Task: estimate the DFT-LDA result for polar orthorhombic (space group No. 29) Hf₀.₅Zr₀.₅O₂ with Y on 6.25% of cation sites, compensating V_O on 1.56% and uncompensated V_O on 3.12% of O sites (σ = 0, single SQS configuration, Hf₁₅Zr₁₅Y₂O₆₁) (remark: not checked against measurements).
Answer: calculated energy band gap (counting any defect levels) 1.0 eV

Q: What does rev-vdW-DF2 give for MoCl₄ adsorbed on the Si-terminated Mo₅Si₃(110) surface (remark: this method missed its lab check on binding energies; a bond is so stretched that an adsorbate may be little more than its pieces; some starts fell apart, so it may be short-lived)?
A: The Gibbs free energy change on adsorption (harmonic) at 200 °C and 10 Pa is -2.14 eV, the Gibbs free energy change on adsorption (harmonic) at 300 °C and 10 Pa is -1.84 eV and the Gibbs free energy change on adsorption (harmonic) at 400 °C and 10 Pa is -1.55 eV.

Task: estimate the r2SCAN meta-GGA result for Ta segregated to the coincidence interface between Mo(110) and TiN(001) (areal solute density 1/0.84 nm⁻², commensurate 12:10 surface cells, θ = 26.2°, ε(TiN) = -1.9%, -4.1%) (remark: not checked against measurements; an idealized interface, with no sites tried inside the TiN; the fracture surfaces are metastable).
Answer: free-surface segregation energy of a substitutional solute in bulk molybdenum, segregated to the TiN fracture surface (negative if bound) 5.05 eV

Q: What does HSE06 + Boltzmann transport with a constant mean free path give for LaI₂ (space group I4/mmm, #139) (cell and coordinates from the r²SCAN meta-GGA) (remark: the same calculation in r2SCAN missed its lab check; without dispersion, so weakly bound layers or chains may lie too far apart; the mean Hall coefficient's sign depends on the scattering that is assumed; so anisotropic that a polycrystal's value can lie far from the mean; numerically unsure, as it hardly conducts in one direction)?
A: The 295 K ordinary Hall coeff. (low field, B along a, − for electrons, + for holes) is 3.60 ×10⁻¹⁰ m³/C, the normal Hall coefficient at 295 K in a weak magnetic field parallel to c (negative for n-type conduction) is 6.34 ×10⁻¹⁰ m³/C and the orientationally averaged weak-field ordinary Hall coefficient at 295 K is 4.52 ×10⁻¹⁰ m³/C.

Q: What does r2SCAN+rVV10 give for a single B adatom on 1L-MoS₂ (remark: the adatom is metastable, as it's lower once it enters or rearranges the surface)?
A: The shortest distance to an S atom at the most stable adsorption site is 1.82 angstrom, the height above the topmost atom of the clean surface at the most stable adsorption site is 0.27 angstrom, the Bader partial charge at the energetically preferred site is 1.22 e and the abs(μ_spin) on the adatom (Hirshfeld, lowest site) is 0.03 μ_B.

Q: What does r2SCAN meta-GGA give for an O atom (bonded to 2 Ga and 1 Zn; 3.26 Å from the defect) at an O vacancy (charge +2; the missing O was bonded to 1 In, 2 Ga and 1 Zn; nearest metals In at 2.4 Å, Ga at 2.5 Å, Zn at 2.5 Å, Ga at 2.7 Å and Ga at 3.3 Å) in low-density non-crystalline InGaZnO₄ (mass density 5.53 g/cm³) (remark: not checked against measurements; a learned potential made the glass; without the cell's charged background, about 0.2 eV higher per unit of positive charge; with the core hole its sign may differ)?
A: The O 1s binding energy shift in the initial-state approximation, relative to the O mean in the pristine film is 0.31 eV and the initial-state oxygen 1s core-electron binding energy minus that of the same atom without the defect is -0.21 eV.

Q: What does RPBE//rev-vdW-DF2 give for the reaction H2* + Cl* → HCl* + H* on Al-terminated θ-CuAl2(001) (remark: not checked against measurements)?
A: The surface reaction energy ΔE, each adsorbate in its own cell is 1.28 eV.

Q: What does HSE06 hybrid DFT give for a substitutional Cr impurity at the Al site in w-AlN (most favourable atomic arrangement for each defect charge) (remark: not checked against measurements)?
A: The lowest of the three principal elastic dipole components, charge +1, Fermi level pinned to the VBM (positive = lattice dilation) is -2.0 eV, the middle principal elastic dipole moment at charge +1, Fermi level at VBM (sign convention: positive expands the crystal) is -2.0 eV and the elastic dipole tensor, max. principal value (q = +1, EF at VBM, > 0 for expansion) is 5.6 eV.

Task: estimate the DFT (PBEsol) result for (Ca, Ti)-codoped w-GaN with Ca on 4.17% and Ti on 4.17% of cation sites (zero stress, single Ga₄₄Ca₂Ti₂N₄₈ SQS, monodomain state) (remark: not checked against measurements).
Answer: e33 0.84 C/m², e31 -0.41 C/m², e15 -0.28 C/m² and piezoelectric stress constant e31,f of a clamped thin film -0.67 C/m²

Task: estimate the rev-vdW-DF2//r2SCAN+rVV10 result for the reaction O-H* + HfCp(NMe2)3 → O-Hf(C5H5)(NMe2)2* + HNMe2 (HfCp(NMe2)3 = (cyclopentadienyl)tris(dimethylamido)hafnium) at a full inhibitor layer of butyltrihydroxysilane (bound by Si(nBu)(OH)3 + H* → SiC4H11O2* + H2O; 2.8 per nm²) on amorphous SiO₂ surface with an OH density of 4.1 nm⁻² (1.45 nm² supercell) (remark: not checked against measurements; an unconfirmed saddle; one patch of a glass that a learned potential made; the slab has a lower form).
Answer: ΔE‡ relative to the separated reactants 0.47 eV, activation barrier from the adsorbed state 1.35 eV and ΔETS, inhibited minus uninhibited surface, each at its best site 1.94 eV

Task: estimate the r2SCAN-D4/SMD//B3LYP-D4 with 12 explicit outer waters result for the aqueous equilibrium [Cu(SO4)(H2O)2]⁻ + SO4²⁻ ⇌ [Cu(SO4)2]³⁻ + 2 H2O (ligand, in any protonation state: sulfate) (remark: the same calculation in ωB97M-V/SMD missed its lab check; the method's mean absolute error on like measurements is 1.9 log units).
Answer: log₁₀ K_bind (25 °C) -3.3

Task: estimate the RPBE on rescaled r2SCAN geometries result for a free-standing wire, 0.75 nm across and running along [110], of TiN (space group Fm3̄m, #225) (14 atoms/cell, cell formula Ti₇N₇) (remark: this method missed its lab check on elements' work functions).
Answer: workfunction ϕ 3.69 eV

Task: estimate the r2SCAN+rVV10//rev-vdW-DF2 result for the reaction Ir(MeCp)* + O* → Ir* + cyclo[C(CH3)(O)CHCHCHCH]* on Ir(111) (remark: the same calculation in rev-vdW-DF2 missed its lab check; the saddle is only one stage's, and another may be higher; a much lower path may exist; DFT didn't follow the whole path).
Answer: Ea relative to separately adsorbed reactants 2.15 eV

Task: estimate the PBEsol on rescaled r2SCAN geometries result for cleavage on the (111) plane of AuAl2 (space group Fm-3m) (fluorite-type structure, cut between atomic planes 1.73 Å apart, with Al outermost on both sides) (remark: not checked against measurements).
Answer: Griffith work of fracture after relaxation in a 1×1 in-plane cell (both fracture surfaces together) 2.45 J m⁻², ideal work of separation W_sep to create two unrelaxed surfaces 2.50 J m⁻² and ideal cleavage strength (rigid separation, estimated at the opening where the r2SCAN stress peaks) 17.0 GPa

Task: estimate the HSE06 hybrid DFT result for P21/c HfO₂ (σ = 0).
Answer: shortest lattice parameter of the pseudocubic cell 5.127 angstrom, bpc (apc ≤ bpc ≤ cpc) 5.174 angstrom and max(apc, bpc, cpc) 5.302 angstrom

Q: What does r2SCAN with HSE06 band edges give for a substitutional Si impurity at the O site in monoclinic ZrO₂ (space group P2₁/c, #14) (substitutional on Wyckoff letter e (multiplicity 4), CN(Zr) = 3, CN(O) = 1, overall mean neighbour distance 2.21 Å) (remark: an unsure finite-size correction; such peaks were too low in GaN)?
A: The luminescence band maximum for radiative capture of an electron by the defect with charge +5 is 1.43 eV.

Task: estimate the rev-vdW-DF2 result for atomic Rh adsorbed on Al/Rh-terminated RhAl(110).
Answer: net Bader charge of the adsorbate -1.00 e, ΔWF on adsorption, 1.01 nm² per adsorbate -0.24 eV and maximum harmonic vibrational wavenumber of the adsorbate 183 cm⁻¹

Q: What does DFT (PBEsol) give for BaTiO₃ perovskite (fully strained (001)-oriented film on SrVO₃, P4mm symmetry, pseudocubic axes a ≤ b) (remark: not checked against measurements)?
A: The lattice parameter a is 3.811 angstrom, the b is 3.811 angstrom, the lattice constant c is 4.365 angstrom, the formula unit volume Vfu is 63.39 Å³ and the mean interoctahedral B–X–B bond angle is 168.5 °.

Q: What does rev-vdW-DF2 give for an ordered monolayer of the alkyne C6H10 (Si-H* + R-C≡CH → Si-CH=CHR*, R = butyl) on hydrogen-terminated silicon (111) surface with a single hydrogen atom on every outermost silicon atom (molecular coverage 3.91 nm⁻², 2 per periodic cell) (remark: this kind of calculation missed its lab check; such changes were mostly too negative)?
A: The work function shift relative to the uncoated surface, from the vacuum potential step in the absence of band bending is -1.02 eV.

Task: estimate the HSE06 hybrid DFT result for a substitutional Ni impurity at the Ga site in monoclinic Ga₂O₃ (charge 0, spin 1/2, on the Ga site with 6 O at a mean 2.00 Å, about C1 symmetry, nucleus: Ni with 6 O at 1.89 to 2.12 Å, part of the defect and with the most spin) (remark: transition-metal guests' couplings missed their lab check; much of the isotropic part may be the PAW potential's error; the orbital term is left out, and may be large).
Answer: isotropic component of the nickel-61 hyperfine tensor 57.2 MHz

Q: What does r2SCAN meta-GGA give for CoSi₂ (space group Fm3̄m, #225) (fluorite structure, (001)[100] shear, other stress components relaxed) (remark: past the first instability in r2SCAN)?
A: The volumetric strain at a shear strain of 10.5% is 0.1 %, the volumetric strain at a shear strain of 14% is -0.1 %, the volumetric strain at a shear strain of 15.8% is -0.1 %, the volumetric strain at a shear strain of 17.5% is -0.2 %, the volumetric strain at a shear strain of 21% is -0.3 % and the volumetric strain at a shear strain of 24.5% is -0.6 %.

Q: What does PBEsol on r2SCAN geometries give for a substitutional Al impurity at the Ti site in Ti₂CN (space group I4₁/amd, #141) (alloy with ordered site occupancies) (remark: not checked against measurements)?
A: The Al impurity formation energy, referenced to bulk Al and bulk Ti is 2.33 eV.

Q: What does HSE06 hybrid DFT give for a substitutional W impurity at the In site in c-In₂O₃ (most favourable atomic arrangement for each defect charge) (remark: not checked against measurements)?
A: The lowest of the three principal elastic dipole components, charge +3, Fermi level pinned to the VBM (positive = lattice dilation) is 0.7 eV, the middle principal elastic dipole moment at charge +3, Fermi level at VBM (sign convention: positive expands the crystal) is 1.4 eV and the elastic dipole tensor, max. principal value (q = +3, EF at VBM, > 0 for expansion) is 1.6 eV.

Q: What does r2SCAN+rVV10 give for single Cr atom on freestanding 1H-phase WSe₂ monolayer with both Se atoms removed from each of two neighbouring columns (relaxed adsorbed position, 77 atoms per periodic cell of the sheet)?
A: The energy of the highest occupied state referenced to the atom-side vacuum level is -5.09 eV and the energy of the lowest unoccupied state referenced to the atom-side vacuum level is -4.39 eV.